Calculations on Sc$_{5}$Pd$_{6}$In (#71) with DFT (r2SCAN) yield an unscreened plasma energy of the conduction electrons of 4.49 eV, an unscreened plasma energy (minimum over polarisation directions) of 3.84 eV, an energy of the lowest-lying plasmon of 11.33 eV, a −Re(ε)/Im(ε) at a wavelength of 633 nm of 0.63, a solar absorptance of an opaque sample of 39 % and a visible light transmission (VLT) through a 10 nm film of 52 %.
Calculations on MnFe2Sn3 (Cmmm) with DFT (r2SCAN) yield an unscreened plasma energy of the conduction electrons of 4.38 eV, an unscreened plasma energy (minimum over polarisation directions) of 4.04 eV, an energy of the lowest-lying plasmon of 15.52 eV, a −Re(ε)/Im(ε) at a wavelength of 633 nm of 0.08, a solar absorptance of an opaque sample of 42 % and a visible light transmission (VLT) through a 10 nm film of 28 %.